Computed values

KBaHgAs (space group F$\bar{4}$3m) was studied in DFT-HSE06, where its calculated band-gap energy equals 1.11 eV.
Within r2SCAN+U, NiCr$_{15}$O$_{24}$ (space group R3) is found to have a plasma frequency of 0.26 eV, a Fermi-surface rms average of v$_F$ of 0.27 ×10⁵ m/s, a resistivity–mean free path product (ρλ) of 198 ×10⁻¹⁶ Ω m², a plasma frequency along the direction where it is lowest of 0.23 eV, a maximum plasma frequency of 0.33 eV and a product of bulk resistivity and mean free path (ρ$_{0λ}$) along the optimal axis of 130 ×10⁻¹⁶ Ω m².
TaRu$_4$Ga$_3$ (space group I4/mmm) was studied in DFT-r2SCAN, where its formation energy per atom equals -0.51 eV atom⁻¹.
Within DFT-r2SCAN, Zr$_2$Nb$_3$Fe (space group R$\bar{3}$m) (remark: metallic, and in good metals electrons carry most of the heat) is found to have a B/G of 2.94, a speed of longitudinal sound waves of 5.21 km/s, a speed of sound (transverse waves) of 2.52 km/s, an average sound speed v$_{avg}$ of 2.84 km/s, a Debye temperature θ$_D$ of 317 K and a minimum lattice thermal conductivity κ$_{min}$ of 0.81 W/(m K).
Within DFT-r2SCAN, Y2O2(SeO4) (space group I41/acd) is found to have a compression modulus of 126 GPa.
LaAuZn$_2$Ga (space group Imm2) was studied in DFT-r2SCAN, where its 5d-projected electron count per La site in the occupied bands equals 2.4, its mean energy of the filled lanthanum 5d states measured from the Fermi level equals -2.08 eV, its 4f-projected electron count per La site in the occupied bands equals 0.2, its mean energy of the filled lanthanum 4f states measured from the Fermi level equals -1.67 eV, its 5d-projected electron count per Au site in the occupied bands equals 9.6 and its mean energy of the filled gold 5d states measured from the Fermi level equals -4.83 eV.
HfFeGe (space group P$\bar{6}$2m) was studied in DFT-r2SCAN, where its d$_{NN}$(Fe–Ge) equals 2.46 Å and its d$_{NN}$(Hf–Ge) equals 2.71 Å.
Within DFT-r2SCAN, Pa$_2$O$_5$ (protactinium pentoxide) (space group C2/c) is found to have a d$_{NN}$(Pa–O) of 2.01 Å.